Computed values

Within r²SCAN, a scandium atom occupying an aluminum lattice site paired with a germanium atom occupying an aluminum lattice site in wurtzite AlN (P6_3mc, no. 186) (in the q = -1 charge state) (remark: such values missed their lab check, which had only other elements) is found to have an initial-state Al 2p core-level binding-energy shift relative to the perfect crystal, averaged over 2 atoms 2.7 Å from the defect center of -0.40 eV, an initial-state Al 2p core-level binding-energy shift relative to the perfect crystal, averaged over 2 atoms 2.9 Å from the defect center of -0.82 eV, an initial-state Al 2p core-level binding-energy shift relative to the perfect crystal, averaged over 2 atoms 3.4 Å from the defect center of -0.20 eV and an initial-state Al 2p core-level shift ΔE_B with respect to the perfect crystal for the atom at 3.7 Å from the defect centre of -0.68 eV.